PET-MAD-S 1.6 (machine-learned potential) predicts that tetragonal Mo1 Pt4 (I4/m, tetragonal) ((001) in-plane biaxial strain of +2.4%, no out-of-plane cell relaxation) has an energy relative to the unstrained cell of 27.38 meV/atom and a mean in-plane stress, positive in tension of 11.44 GPa.

r²SCAN+rVV10 gives SrIn2SnO6 (R-3) an electron effective mass of 0.33 electron masses.